compound; symmetry; system; theory; result
HfTaC₂; P2/m, no. 10; -; DFT (PBE); volume per atom 12 Å³/atom
Hf3NbO8; Amm2; -2% uniaxial strain along [010]; DFT (PBEsol); "longest Hf–X distance (X = first-shell neighbor) 2.354 angstrom; mean ε_trans 0.703 %"